First-principles data

Task: estimate the ωB97M-V//ωB97X-D3(BJ) result for the gas-phase dissociation Si(CH2SiMe3)(OMe)3⁺ (in loosely held pieces) → Si(OMe)3⁺ + CH2SiMe3 (remark: not checked against measurements).
Answer: fragmentation energy at 0 K 2.00 eV

Q: What does ωB97M-V//ωB97X-D3(BJ) give for the gas-phase dissociation GaMe2(OCH2CF3)⁺ → GaMe2⁺ + OCH2CF3 (remark: not checked against measurements)?
A: The fragmentation energy at 0 K is 1.09 eV.

Task: estimate the ωB97M-V//ωB97X-D3(BJ) result for the gas-phase dissociation Ga(OAc)3⁺ (rearranged) → Ga(OAc)2 + OAc⁺ (rearranged) (remark: not checked against measurements).
Answer: fragmentation energy at 0 K 2.73 eV

Task: estimate the ωB97M-V//ωB97X-D3(BJ) result for the gas-phase dissociation MoOF⁺ → MoF⁺ + O (remark: not checked against measurements; unsure, as CCSD(T) disagrees).
Answer: fragmentation energy at 0 K 5.79 eV